{"compound": "amorphous InGaZnO₄ with a low mass density of 5.24 g cm⁻³", "system": "O atom (bonded to 1 In, 1 Ga and 2 Zn; 2.67 Å from the defect) at interstitial H (charge -1; as H on metal; nearest metals Ga at 1.6 Å, In at 2.7 Å, Ga at 2.7 Å, Ga at 2.9 Å and Zn at 2.9 Å)", "method": "r2SCAN meta-GGA", "remark": "not checked against measurements; a learned potential made the glass; usually not the lowest form at this charge; without the cell's charged background, about 0.2 eV higher per unit of positive charge; with the core hole its sign may differ", "O 1s binding energy shift in the initial-state approximation, relative to the O mean in the pristine film [eV]": -0.14, "initial-state O 1s core-level binding energy shift relative to the same atom in the defect-free structure [eV]": -0.14}